Within LAK, Fe1 In1 Mo1 (I4mm, no. 107) is found to have a net magnetic moment μ of 0.65 μ_B/atom. O3 Sc1 Ti1 (R3c, no. 161) was studied in r²SCAN+rVV10, where its net magnetic moment μ equals 0.20 μ_B/atom. Within WC, Co1 Pb2 S4 Zn1 (P4/mmm, no. 123) (under 3 GPa pressure) is found to have a net magnetic moment μ of 0.20 μ_B/atom. Within DFT-r2SCAN, CdMnTe2 (P4/mmm) (remark: not the ground state) is found to have a net magnetic moment μ of 1.22 μ_B/atom. Within DFT-PBEsol, Co1 Fe3 Ni7 Pd1 (Pmm2, no. 25) (under biaxial strain of +0.75% in the (001) plane) is found to have a net magnetic moment μ of 1.25 μ_B/atom. Within DFT-PBE, a sheet of BiVBr6 (+3% uniaxial strain along a shortest lattice vector) is found to have a net magnetic moment μ of 0.25 μ_B/atom. Within r²SCAN+rVV10, Co1 Mn1 P1 (Pnma, no. 62) is found to have a net magnetic moment μ of 1.03 μ_B/atom. Experimentally, Co1 Mn1 P1 (Pnma) has a saturation moment per atom of 1 μB (approximate). Within vdW-DF-cx, iron monoboride (FeB) (Pnma, no. 62) is found to have a net magnetic moment μ of 0.56 μ_B/atom. As measured, it has a saturation moment per atom of 0.56 μB (extrapolated to 0 K). Fe1 Ni6 Pt1 (P4/mmm, no. 123) (+3% [110] uniaxial strain) was studied in DFT-PBE, where its net magnetic moment μ equals 0.87 μ_B/atom. Hf2VN3 (P2/m) (+2.4% biaxial strain in the (001) plane) was studied in DFT-PBEsol, where its net magnetic moment μ equals 0.25 μ_B/atom. Within vdW-DF-C09, Fe3In2 (R-3m) (+0.5% biaxial strain in the (0001) plane) is found to have a net magnetic moment μ of 1.18 μ_B/atom. Within DFT-PBE, B4 Co6 Li1 (P6̄m2, no. 187) (in the unit cell of LiCo₆P₄) (remark: doubtful: a control may not isolate what it is meant to, or may not be quite as described) is found to have a net magnetic moment μ of 0.42 μ_B/atom.